DFT results

HSE06+D3 predicts that Sb2Se2S (Cm) has a cell length a of 6.863 Å, a b lattice parameter of 3.962 Å, a c of 9.917 Å, a crystallographic density D<sub>x</sub> of 5.488 g/cm^3, a mean distance to the closest neighbouring atom of 2.762 Å and an average distance from S to its 3 nearest neighbors of 2.662 Å. PBEsol predicts that MoCoNi2 (I4/mmm) has a density of electronic states g(E) within roughly 0.2 eV on either side of the Fermi level of 0.995 states/eV per atom, an average band velocity magnitude at E<sub>F</sub> of 2.423 10⁵ m/s, a G<sub>H</sub> of 117.5 GPa, a polycrystalline Young's modulus (Hill) of 307.7 GPa, an elastic stiffness constant C<sub>11</sub> of 369.9 GPa and an elastic stiffness constant C<sub>12</sub> of 237.6 GPa.